Calculated properties

Antisite disorder in HfAl intermetallic (space group #63) (long-range order parameter 0.00, where 1 is ordered and 0 random) was studied in GGA-PBEsol (remark: the lattice partly rebuilt itself on relaxing; a cell changed shape, which a film might not allow), where its shortest Al–Al distance equals 2.50 angstrom, its minimum interatomic distance r_min for Al-Hf pairs equals 2.63 angstrom and its shortest Hf–Hf distance equals 2.76 angstrom.
Within GGA-PBEsol, randomly placed Al vacancies in ruthenium aluminide (space group #221) (2.8 per 100 lattice sites, or 6% of the Al sites) is found to have a shortest Al–Al distance of 2.84 angstrom, a minimum interatomic distance r_min for Al-Ru pairs of 2.49 angstrom and a shortest Ru–Ru distance of 2.41 angstrom.
Within GGA-PBEsol, randomly placed Cu vacancies in Cu3Al intermetallic (space group #59) (6.2 per 100 lattice sites, or 8% of the Cu sites) (remark: a cell changed shape, which a film might not allow) is found to have a shortest Al–Al distance of 3.32 angstrom, a minimum interatomic distance r_min for Al-Cu pairs of 2.41 angstrom and a shortest Cu–Cu distance of 2.41 angstrom.
Randomly placed Al atoms on Mo sites in dimolybdenum nitride (space group #141) (12.0 per 100 lattice sites, or 18% of the Mo sites) was studied in GGA-PBEsol (remark: the perfect host distorts too; even the perfect host changes shape in PBEsol, so it may not keep this structure), where its shortest Al–Al distance equals 2.80 angstrom, its minimum interatomic distance r_min for Al-N pairs equals 1.93 angstrom, its minimum interatomic distance r_min for Al-Mo pairs equals 2.63 angstrom, its shortest N–N distance equals 2.63 angstrom, its minimum interatomic distance r_min for N-Mo pairs equals 2.04 angstrom and its shortest Mo–Mo distance equals 2.54 angstrom.
Within GGA-PBEsol, Ta36Al24N40 (amorphous) (melt-quenched) (remark: a learned potential made the glass) is found to have a minimum Al–Al interatomic distance of 2.50 angstrom, a shortest d(Al–Ta) of 2.51 angstrom, a shortest d(Al–N) of 1.79 angstrom, a minimum Ta–Ta interatomic distance of 2.66 angstrom, a shortest d(Ta–N) of 1.93 angstrom and a minimum N–N interatomic distance of 2.41 angstrom.
Randomly placed Y atoms on Al sites in YAl intermetallic (space group #63) (6.2 per 100 lattice sites, or 12% of the Al sites) was studied in GGA-PBEsol (remark: even the perfect host changes shape in PBEsol, so it may not keep this structure; a cell changed shape, which a film might not allow), where its shortest Al–Al distance equals 2.58 angstrom, its minimum interatomic distance r_min for Al-Y pairs equals 2.87 angstrom and its shortest Y–Y distance equals 3.07 angstrom.
Within GGA-PBEsol, Cu65Al35 (amorphous) (melt-quenched) (remark: one sample is partly crystalline; a learned potential made the glass) is found to have a minimum Al–Al interatomic distance of 2.54 angstrom, a shortest d(Al–Cu) of 2.28 angstrom and a minimum Cu–Cu interatomic distance of 2.31 angstrom.
Within GGA-PBEsol, randomly placed Al atoms on Ta sites in tantalum carbide (space group #225) (2.9 per 100 lattice sites, or 6% of the Ta sites) is found to have a shortest Al–Al distance of 3.05 angstrom, a minimum interatomic distance r_min for Al-Ta pairs of 3.08 angstrom, a minimum interatomic distance r_min for Al-C pairs of 2.14 angstrom, a shortest Ta–Ta distance of 3.10 angstrom, a minimum interatomic distance r_min for Ta-C pairs of 2.19 angstrom and a shortest C–C distance of 3.03 angstrom.